DFT results

MgSc5P6 (C2/m) by r2SCAN meta-GGA -> reflectance (λ = 450 nm) 36 %, reflectance (λ = 550 nm) 35 %, reflectance (λ = 633 nm) 38 %, reflectance (λ = 650 nm) 39 %
In3Au2Ba3 (Cmcm) by r2SCAN meta-GGA -> reflectance (λ = 450 nm) 46 %, reflectance (λ = 550 nm) 44 %, reflectance (λ = 633 nm) 47 %, reflectance (λ = 650 nm) 46 %
Al2Ga5La5 (C2/m) by r2SCAN meta-GGA -> reflectance (λ = 450 nm) 53 %, reflectance (λ = 550 nm) 53 %, reflectance (λ = 633 nm) 56 %, reflectance (λ = 650 nm) 56 %
Zr2RuZn3 (R-3m) by r2SCAN meta-GGA -> reflectance (λ = 450 nm) 53 %, reflectance (λ = 550 nm) 56 %, reflectance (λ = 633 nm) 56 %, reflectance (λ = 650 nm) 55 %
La6BiP2Te3 (C2/m) by r2SCAN+rVV10 -> reflectance (λ = 450 nm) 32 %, reflectance (λ = 550 nm) 28 %, reflectance (λ = 633 nm) 24 %, reflectance (λ = 650 nm) 24 %
Al2NiCa (Cmcm) by r2SCAN meta-GGA -> reflectance (λ = 450 nm) 49 %, reflectance (λ = 550 nm) 44 %, reflectance (λ = 633 nm) 49 %, reflectance (λ = 650 nm) 50 %
In2Ag3Mg4 (C2/m) by r2SCAN meta-GGA -> reflectance (λ = 450 nm) 77 %, reflectance (λ = 550 nm) 78 %, reflectance (λ = 633 nm) 80 %, reflectance (λ = 650 nm) 80 %
GeTe (P3m1) by r2SCAN+rVV10 -> reflectance (λ = 450 nm) 43 %, reflectance (λ = 550 nm) 38 %, reflectance (λ = 633 nm) 37 %, reflectance (λ = 650 nm) 37 %
In4RuSr (Pmma) by r2SCAN meta-GGA -> reflectance (λ = 450 nm) 52 %, reflectance (λ = 550 nm) 57 %, reflectance (λ = 633 nm) 55 %, reflectance (λ = 650 nm) 54 %
PtMgSr (P-62m) by r2SCAN meta-GGA -> reflectance (λ = 450 nm) 43 %, reflectance (λ = 550 nm) 65 %, reflectance (λ = 633 nm) 64 %, reflectance (λ = 650 nm) 64 %
Ru4CoSc5 (P4/mmm) by r2SCAN meta-GGA -> reflectance (λ = 450 nm) 41 %, reflectance (λ = 550 nm) 41 %, reflectance (λ = 633 nm) 37 %, reflectance (λ = 650 nm) 37 %
Tl4CaCdO8 (R3m) by r2SCAN meta-GGA -> reflectance (λ = 450 nm) 18 %, reflectance (λ = 550 nm) 19 %, reflectance (λ = 633 nm) 20 %, reflectance (λ = 650 nm) 20 %